DFT results

## free-standing (101) slab of polar orthorhombic (Pca21) HfO$_{2}$ with 8 cation layers, polar axis: c, adsorbed HCl: 3 per face, cell area: 36 Å²
LDA on r²SCAN+rVV10 geometries results
remark: not checked against measurements; it may have no barrier to the lower form; sensitive to the arrangement of H; only metastable
electron potential energy in vacuum outside the positive polar surface minus that outside the negative one: -0.54 eV

## CHCCCH* on Ir(100)
RPBE//rev-vdW-DF2 results
remark: the same calculation in rev-vdW-DF2 missed its lab check on binding energies
harmonic ΔG$_{ads}$ at 200 °C, 10 Pa: -2.53 eV
harmonic ΔG$_{ads}$ at 300 °C, 10 Pa: -2.24 eV
harmonic ΔG$_{ads}$ at 400 °C, 10 Pa: -1.95 eV

## (Be, Sn) co-doped layered hexagonal AlN with 16.7% Be and 16.7% Sn on the cation sites, layers held flat, zero stress, one Al$_{32}$Be$_{8}$Sn$_{8}$N$_{48}$ special quasirandom structure (SQS)
PBEsol results
remark: not checked against measurements
energy relative to the wurtzite-type (B4) structure: 265.3 meV per formula unit

## O_i in the interfacial region of Si$_{2}$N$_{2}$O on Si(001), depth 0.3 Å in Si (interface 2), bonded to 2 Si in charge state 0 and to 2 Si in charge state -2
r2SCAN results
remark: one site in one model; shallow levels aren't counted
single stable charge state over the full range of E$_{F}$ in the Si gap: 0.00 e

## a-SiO$_{2}$ with a surface fluorine concentration of 4.1 at./nm², etch step (*O)3SiF + HF(g) + H2O(g) → (*O)2SiF2 + *OH + H2O(g) (HF breaking the Si-O back bond, with H2O as the proton's relay), at the silicon atom that originally has one 1.56 Å Si-F bond and 1.61, 1.62 and 1.64 Å Si-O bonds, losing the 1.64 Å bond, 1.45 nm² per cell
r²SCAN+rVV10 results
remark: this method missed its lab check on barriers; one patch of a glass that a learned potential made; one site of one small amorphous model; the surface is metastable, as it has a lower form
activation energy from the adsorbed state: 0.92 eV
relative TS energy (separated reactants = 0): -0.24 eV
backward activation energy E$_{a}$,b (adsorbed products as reference): 1.60 eV

## N_O near the a-Al$_{2}$O$_{3}$/a-InGaZnO$_{4}$ interface, 2.6 Å into the amorphous Al2O3 from interface 2, at a site bonded to 2 Al, Fermi level at the VBM of amorphous InGaZnO4, against N2 molecules and O2 molecules
HSE06 results
remark: one site in one model; includes a wider rearrangement of the stack; an unsure charge correction; its depth differs with its charge; not checked against measurements
formation energy, charge state +5: -2.50 eV

## amorphous Ga-Zn oxide (Ga:Zn = 1:5), O atom (bonded to 4 Zn; 3.13 Å from the defect) at interstitial H (charge -1; as a hydroxyl; nearest metals Zn at 2.3 Å, Zn at 2.4 Å, Zn at 2.5 Å, Ga at 2.5 Å and Zn at 2.7 Å)
HSE06 on r²SCAN geometries results
remark: such values missed their lab check; a learned potential made the glass; metals trap two of the electrons, and in HSE06 such forms are almost never as stable as charge +1; includes a lasting rearrangement of the glass
C_Q(¹⁷O): -1.31 MHz

## gas-phase dissociative electron attachment e⁻ + W(vtms)(CO)4 → W(CO)4⁻ + SiMe3(vinyl), vtms: vinyltrimethylsilane
PBE0-D3(BJ)//ωB97X-D3(BJ) results
remark: not checked against measurements
E$_{th}$ (thermochemical, 0 K): 0.07 eV

## hexagonal BN, vacancy-silicon pair (v$_{\mathrm{N}}$–Si$_{\mathrm{B}}$), at the measured lattice, charge +2, atom: N with 2 B at 1.43 to 1.46 Å and 1 Si at 1.70 Å, 1.7 Å from the defect
r2SCAN results
remark: the vacancy's electrons may be shared out unevenly
net Bader charge on N in the ground state: -2.23 e
shift in the QTAIM atomic charge of N from its value in the defect-free crystal: -0.01 e

## reaction SiI$_{2}$(CH$_{3}$)(N(CH$_{3}$)$_{2}$) + HI → SiI$_{3}$N(CH$_{3}$)$_{2}$ + CH$_{4}$ in the gas phase
ωB97M-V//ωB97X-D3(BJ) results
Eckart transmission coefficient for the highest-energy transition state at 100 °C: 1
Eckart transmission coefficient for the highest-energy transition state at 200 °C: 1
Eckart transmission coefficient for the highest-energy transition state at 300 °C: 1
Eckart transmission coefficient for the highest-energy transition state at 400 °C: 1

## MoP (P$\bar{6}$m2), unsupported (11$\bar{2}$0) film with a thickness of 0.65 nm, made, 4 layers of atoms, upper face decorated with ordered oxygen adatoms (5.6 nm⁻²), J ∥ [1$\bar{1}$00], T = 300 K
RPBE on rescaled r²SCAN geometries results
remark: not checked against measurements; a lower magnetic state may have been missed; functionals differ widely on its moments; very sensitive to the Fermi level
Sharvin conductance per width G$_{Sh}$/W at a Fermi-level offset of -0.2 eV: 2.39 G₀/nm
Sharvin conductance per width G$_{Sh}$/W at a Fermi-level offset of -0.1 eV: 1.62 G₀/nm
Sharvin conductance per width G$_{Sh}$/W at a Fermi-level offset of +0.1 eV: 2.49 G₀/nm
Sharvin conductance per width G$_{Sh}$/W at a Fermi-level offset of +0.2 eV: 2.97 G₀/nm

## the gas-phase abstraction Ni(dmap)2 + CH3 → Ni(CH3N(CH3)CH2C(CH3)O)(dmap) + CH4, dmap: 1-dimethylamino-2-propoxide
ωB97X-D3(BJ) results
activation entropy at 298 K and 1 bar relative to the separated reactants on the doublet surface: -129.8 J/(mol K)
zero-point energy correction to the activation enthalpy from separated reactants (doublet pathway): -2.4 kJ/mol

## Cl transfer to the surface (Si2Cl6* → SiCl2SiCl3* + Cl*) on the Si-terminated NiSi2(111) slab with a preadsorbed Ni layer of 15.6 atoms nm⁻², 1.15 nm² of surface per periodic cell
RPBE//rev-vdW-DF2 results
remark: the saddle is mainly another motion than the bond's breaking; it binds differently on the clean surface
coverage-induced shift of the transition-state energy from its clean-surface value, both relative to the gas phase: -0.57 eV

## individual Cr atom on the (111) surface of Cu
transition-state theory on RPBE with r²SCAN+rVV10's prefactor results
remark: the same calculation in r2SCAN+rVV10 missed its lab check on barriers; only a scale, as the barrier is under 3 kT
single-path hopping rate in the most favourable direction at 25 °C: 6.2e+11 s⁻¹
single-path hopping rate in the most favourable direction at 100 °C: 7.4e+11 s⁻¹
single-path hopping rate in the most favourable direction at 250 °C: 9.1e+11 s⁻¹
single-path hopping rate in the most favourable direction at 400 °C: 1e+12 s⁻¹

## InAlP2 (P-4m2), interstitial Ag, in the growth that favours it most, with chemical potentials relative to the elements of 0 eV for Ag
r²SCAN with HSE06 band edges results
remark: a lower state may be missing; not checked against measurements
defect formation energy at the valence band maximum (q = +1): 0.65 eV
defect formation energy at the valence band maximum (q = -1): 4.93 eV
formation energy with the Fermi level at midgap: 1.78 eV

## AlCl3 on Al/Sc-terminated Al3Sc(111) in the presence of preadsorbed chlorine (8.6 × 10¹⁴ atoms/cm²), 1.16 nm² cell
optB88-vdW//rev-vdW-DF2 results
remark: the same calculation in rev-vdW-DF2 missed its lab check on clean surfaces; an adsorbed state may be short-lived
energy of adsorption (negative = exothermic): -0.49 eV

## Ru(0001) with a (2×2) O adlayer at quarter-monolayer coverage in hcp hollows, band of the in-plane vibration of H bonded to three Ru (the lower in wavenumber of 2 such; one mode per cell) at the reacting site after the step MeOH → OMe* + H* (MeOH dissociates at a bond to H), 1.0 nm² surface cell
rev-vdW-DF2 results
remark: not checked against measurements; the product may have lower forms
out-of-plane IR intensity per cell: 0.0 km/mol

## (001)-oriented anatase TiO$_{2}$ after surface hydroxylation (4.7 × 10¹⁴ terminal OH groups/cm²), O atom (in CH3O3S; bonded to S, and to Ti of the surface; one of 2 alike) of the adsorbed product of the step OH* + MeSO3H → O3SMe* + H2O, adsorbed at an areal density of 0.78/nm²
r²SCAN ΔSCF on r²SCAN+rVV10 geometries results
remark: not checked against measurements; the real surface's full reconstruction is left out; the product may have lower forms
ΔBE(O 1s) relative to gas-phase MeSO3H (O bonded to S): -0.60 eV
initial-state part of the O 1s shift (relative to O bonded to S in gaseous MeSO3H): 1.32 eV
final-state (screening) part of the O 1s shift (relative to O bonded to S in gaseous MeSO3H): -1.92 eV

## wurtzite GaN (P6$_{3}$mc), molybdenum interstitial, charge +2, spin 1, about Cs symmetry, nucleus: Ga with 4 N at 1.91 to 1.99 Å, 3.87 Å from the atom with the most spin, mean of 2 alike
HSE06 results
remark: the isotropic part lacks core polarization
gallium-69 contact hyperfine constant: 6.13 MHz
⁶⁹Ga anisotropic hyperfine parameter b (A∥ = a + 2b): 0.56 MHz

## antiparallel bilayer of boron phosphide in Ab Ba stacking, atomic planes listed from the bottom, A/B/C for anions and a/b/c for cations
optB86b-vdW results
remark: not checked against measurements
spacing of the atomic planes bounding the van der Waals gap: 3.945 angstrom
rigid-layer breathing mode frequency: 63.7 cm-1

## H elimination from adsorbed Si$_{2}$H$_{6}$ to adsorbed SiH$_{3}$SiH$_{2}$ on Si-terminated PtSi(011) (lattice axes b < a < c) carrying 5.1 F/nm², supercell area of 1.58 nm²
harmonic transition-state theory on RPBE//rev-vdW-DF2 results
remark: it may split as it lands; the reactant is unbound in this method, so this means little
200 °C forward rate constant, log10(k/s⁻¹): 7.4
300 °C forward rate constant, log10(k/s⁻¹): 8.2
400 °C forward rate constant, log10(k/s⁻¹): 8.8

## interstitial molecular O$_{2}$ in amorphous In-Ga-Zn-O with In:Ga:Zn of 2:1:2, averaged over sites lining the voids
DD-PBE0 + transition-state theory with r²SCAN prefactors results
remark: a learned potential made the glass; not checked against measurements; it may sooner change its charge at most sites; a lower hop is often missed; one hop doesn't show how mobile it is
log10 k for the minimum-barrier hop of O$_{2}$ to a new site (k in s⁻¹), q = 0, at 100 °C: -6.4
log10 k for the minimum-barrier hop of O$_{2}$ to a new site (k in s⁻¹), q = 0, at 250 °C: -1.2
log10 k for the minimum-barrier hop of O$_{2}$ to a new site (k in s⁻¹), q = 0, at 400 °C: 1.7

## 4H-SiC (P6$_{3}$mc), magnesium-beryllium pair (Mg$_{\mathrm{Si}}$–Be$_{\mathrm{Si}}$), both defect sites at hexagonal (h) Si positions, net magnetization 1 μB in charge state -1 and 0 μB in charge state -2, with charge state -2 in a metastable structure
HISS results
remark: the spin is unsure; such values missed their lab check
full width at half maximum of the emission band at 0 K for electron capture at charge -1: 0.47 eV
FWHM at 0 K of the luminescence from hole capture by a centre of charge -2: 0.41 eV

## solid C7H20BNSi (SMILES [BH3-][N+]1([Si](C)(C)C)CCCC1), molecular crystal, space group P21/c, 4 formula units per primitive cell
rev-vdW-DF2 results
mass density: 1.074 g/cm3
unique-axis lattice constant: 10.194 angstrom
lowest zone-centre optical phonon wavenumber: 27 cm-1

## uncovered (111) face of platinum, N atom (bonded to 3 Pt of the surface) of adsorbed atomic N, adsorbed at an areal density of 0.94/nm²
RPBE ΔSCF on r²SCAN+rVV10 geometries results
remark: not checked against measurements
E$_{B}$(N 1s) + Φ(adsorbate-free surface) − E$_{B}$(N 1s of N bonded to 3 H in gas-phase NH$_{3}$): -2.47 eV

## zinc-blende AlAs (F-43m), Al on As's site, net spin 1 μB at charge -1 and 0 μB at charge -2
r²SCAN + one-dimensional multiphonon theory with HSE06 coupling results
remark: other routes probably dominate; depends on where the coupling is taken; such values missed their lab check badly, and real capture can be far faster
direct multiphonon-emission cross section for conduction-band electron capture at 300 K, q = -1: 9.5e-22 cm²

## ZrSiO4 (I41/amd), vacancy of Si, net spin 2 μB at charge 0 and 1 μB at charge -1
r2SCAN results
remark: the same atoms are lower as another defect; from an extrapolated curve; such barriers missed their lab check, and real ones can be far lower
height of the crossing point above the initial-state minimum in the configuration coordinate diagram, electron capture at q = 0: 1.08 eV

## HfZrO$_{4}$ (Pc), hydrogen-tungsten pair (H$_{\mathrm{i}}$–W$_{\mathrm{Hf}}$), total magnetization (μB): 0 for q = +3, 1 for q = +2
HSE06 results
remark: the pair isn't bound at some charges; such energies were too low in their lab check
vertical emission energy for radiative electron capture at charge state +3: 1.72 eV
vertical electron photoionization energy of the defect in charge state +2: 3.69 eV

## gaseous MoH2(EtCp)(SiH3)
ωB97M-V//ωB97X-D3(BJ) results
multiplicity of the electronic ground state: 3

## clean (110)-oriented GaAs surface, N atom (in C6H18N3Ti; bonded to 2 C and Ti, and to Ga of the surface) of the adsorbed product of the step Ti(NMe2)4 → Ti(NMe2)3* + NMe2*, adsorbed at an areal density of 0.74/nm²
HSE06 ΔSCF on r²SCAN+rVV10 geometries results
remark: its lab check passed, but had no case like this; the product may have lower forms
BE(N 1s) relative to E$_{vac}$ of the surface prior to adsorption (single-line experimental calibration): 403.85 eV

## adsorbed N atom on the Si-terminated NbSi$_{2}$(10$\bar{1}$2) surface precovered with 3.9 Cl atoms/nm², supercell area of 1.53 nm²
optB88-vdW//rev-vdW-DF2 results
remark: the same calculation in rev-vdW-DF2 missed its lab check on clean surfaces
formation energy relative to NH$_{3}$(g) and H$_{2}$(g): -0.62 eV

## aqueous cleavage of the Sn-O bond of Sn(OH)3-OSn(OH)2CH3 (a cluster model of a tin-oxo resist) by F⁻, 3 extra explicit H2O, [etchant] = 1 M, incoming ligand coordinates to the metal first
ωB97M-V/SMD//B3LYP-D4 results
remark: this method missed its lab check; includes the metal's uptake of water; the metal may hold too few waters; forms with a further bridge, which can be much lower, were left out
ΔE$_{el}$(separated reactants → reactant complex): -133.7 kJ/mol